Formula  Symmetry  Case  Functional  Result
BaAl4O7  #15  neutral missing Al atom (site 2 of 2), 48-atom supercell  DFT (PBEsol)  total magnetic moment per cell 3 μ_B; largest local magnetic moment (spin contribution) 0.581 μ_B
Y2PdAuAl4  #38  (010) surface plane, film 4.3 angstroms in thickness  r²SCAN+rVV10  E_vac − EF 4.05 eV